DFT results

| compound | symmetry | case | functional | remark | result |
|---|---|---|---|---|---|
| zinc-blende GaAs | F-43m | Bi on Ga's site, in its lowest form at each charge | r2SCAN | - | ε(2+/1+) − Ev 0.04 eV; dε(+2/+1)/dP, referenced to the VBM 3 meV/GPa; d(EC − ET)/dp, +2/+1 level 107 meV/GPa |
| Si2N2O | Cmc21, no. 36 | nickel substituting for silicon (NiSi), net spin 5 μB at charge +1 and 4 μB at charge 0 | DD-r2SCAN | the spin is unsure | ε(1+/0) − Ev 1.32 eV; Ec − ε(1+/0) 6.73 eV |
| Ca_W defect in a free-standing 2H-WSe2 monolayer | - | - | r2SCAN+rVV10 | such values missed their lab check | ε(1−/2−) − Ev 1.73 eV; Ec − ε(1−/2−) -0.03 eV; (-1/-2) charge transition level relative to the vacuum level -3.62 eV |
| SnZn2O4 | P4122, no. 91 | nickel substituting for tin (NiSn) | DD-RSH-CAM | less sure for a partly filled d or f shell; a charge may not be stable; the carriers may be the host's own; the host's gap may be too wide; this method missed its lab check | ε(1+/0) − Ev 1.79 eV; Ec − ε(1+/0) 2.99 eV |
| Al3YN4 | Cm, no. 8 | cerium substituting for aluminum (CeAl), an ordered alloy, on the 2a site with 4 N neighbours at a mean 1.96 Å | DD-RSH-CAM | less sure for a partly filled d or f shell; not checked against measurements | ε(1+/0) − Ev 2.09 eV; Ec − ε(1+/0) 2.17 eV |
| B-Nb2O5 | - | hafnium substituting for niobium (HfNb) | DD-RSH-CAM | spin-orbit coupling matters here, and is left out; less sure for a partly filled d or f shell; a charge may not be stable; this method missed its lab check | ε(1+/0) − Ev 1.56 eV; Ec − ε(1+/0) 3.26 eV |
| cubic Sc2O3 | - | vacancy on the oxygen sublattice (VO), net spin 0 μB at charge +2 and 1 μB at charge +1 | DD-r2SCAN | - | ε(2+/1+) − Ev 3.90 eV; Ec − ε(2+/1+) 2.81 eV |
| AlN | - | strontium substituting for aluminum (SrAl), net spin 2 μB at charge +1 and 1 μB at charge 0 | HISS | this method missed its lab check | ε(1+/0) − Ev 1.19 eV; Ec − ε(1+/0) 5.43 eV |
| CaF2 | Fm-3m | Na on Ca's site next to Y on Ca's site, in its lowest form at each charge | HSE06 | not checked against measurements | ε(1+/0) − Ev 0.84 eV; dε(+1/0)/dP, referenced to the VBM -10 meV/GPa; d(EC − ET)/dp, +1/0 level 86 meV/GPa |
| zinc blende BN | - | manganese substituting for boron (MnB) | HSE06 | less sure for a partly filled d or f shell; the host's gap may be too narrow; this method missed its lab check | ε(2+/1+) − Ev 0.34 eV; Ec − ε(2+/1+) 5.45 eV; ε(1+/0) − Ev 1.75 eV; Ec − ε(1+/0) 4.04 eV; ε(0/1−) − Ev 2.88 eV; Ec − ε(0/1−) 2.91 eV |
| ordered Ga0.75Al0.25P | P-43m, no. 215 | iridium substituting for gallium (IrGa), an ordered alloy | HSE06 | spin-orbit coupling matters here, and is left out; less sure for a partly filled d or f shell; a lower state may be missing | ε(1+/0) − Ev 0.68 eV; Ec − ε(1+/0) 1.60 eV; ε(0/1−) − Ev 1.33 eV; Ec − ε(0/1−) 0.95 eV |
| GaN | - | complex of a fluorine interstitial and lithium substituting for gallium (F_i–Li_Ga), net spin 0 μB at charge -1 and 1 μB at charge -2 | HISS | this method missed its lab check | ε(1−/2−) − Ev 2.46 eV; Ec − ε(1−/2−) 1.60 eV |